First-principles data

## Pt2CoPdNi4Si4 (space group I4mm)
PBEsol results
longitudinal speed of sound in a polycrystal: 5.602 km/s
transverse speed of sound in a polycrystal: 2.656 km/s
elastic Debye temperature: 387.3 K

## VTaO4 (space group P21/c, no. 14)
PBEsol results
longitudinal speed of sound in a polycrystal: 7.054 km/s
transverse speed of sound in a polycrystal: 3.757 km/s
elastic Debye temperature: 564.2 K

## Rh4Ni2In2BC (space group I4/mmm)
PBEsol results
longitudinal speed of sound in a polycrystal: 5.580 km/s
transverse speed of sound in a polycrystal: 2.659 km/s
elastic Debye temperature: 380.3 K

## MgZn5GeO8 (space group Immm, no. 71)
PBEsol results
longitudinal speed of sound in a polycrystal: 6.479 km/s
transverse speed of sound in a polycrystal: 3.351 km/s
elastic Debye temperature: 514.8 K

## Ca3Zn2Cd2 (space group Immm)
PBEsol results
longitudinal speed of sound in a polycrystal: 3.707 km/s
transverse speed of sound in a polycrystal: 2.017 km/s
elastic Debye temperature: 228.8 K

## VRu2Zn (space group Immm, no. 71)
PET-OMAD-S (machine-learned potential) results
longitudinal speed of sound in a polycrystal: 5.953 km/s
transverse speed of sound in a polycrystal: 3.034 km/s
elastic Debye temperature: 430.1 K

## TiTa2Se4 (space group C2/m, no. 12)
PBEsol results
longitudinal speed of sound in a polycrystal: 4.365 km/s
transverse speed of sound in a polycrystal: 2.493 km/s
elastic Debye temperature: 308.7 K

## Ba3SiO5 (space group P-43m, no. 215)
SevenNet-0+D3(BJ) (machine-learned potential) results
longitudinal speed of sound in a polycrystal: 4.771 km/s
transverse speed of sound in a polycrystal: 2.429 km/s
elastic Debye temperature: 305.7 K

## Zr6AlGaP (space group P-6)
PBEsol results
longitudinal speed of sound in a polycrystal: 5.690 km/s
transverse speed of sound in a polycrystal: 3.115 km/s
elastic Debye temperature: 383.3 K

## CsFeI3 (space group C2/m, no. 12)
r2SCAN results
longitudinal speed of sound in a polycrystal: 1.845 km/s
transverse speed of sound in a polycrystal: 1.002 km/s
elastic Debye temperature: 94.19 K

## rock-salt PbSe (space group Fm-3m, no. 225)
MACE-MPA-0 (machine-learned potential) results
longitudinal speed of sound in a polycrystal: 3.047 km/s
transverse speed of sound in a polycrystal: 1.673 km/s
elastic Debye temperature: 178.3 K
observed: longitudinal speed of sound = 3220 m/s, or 3.22 km/s (NaCl type), transverse speed of sound = 1760 m/s (NaCl type), Debye temperature = 138 K (cubic, single crystal)

## SnGe5Si5C (space group Cm)
PET-OMat-S (machine-learned potential) results
longitudinal speed of sound in a polycrystal: 5.629 km/s
transverse speed of sound in a polycrystal: 3.287 km/s
elastic Debye temperature: 393.0 K